Hf3Pd2In3(10-10) surface (P-62m); PET-MAD, on structures that it relaxed and DFT didn't (remark: on (10−10), with the saddle 1.18 eV below the gas); E_a(CO(g) dissociative adsorption, MLIP//MLIP) 0.00 eV
Zr2TiRh3 (Immm), (001) surface; PET-MAD, on structures that it relaxed and DFT didn't (remark: on (001), with the saddle 0.45 eV below the gas); E_a(CO(g) dissociative adsorption, MLIP//MLIP) 0.00 eV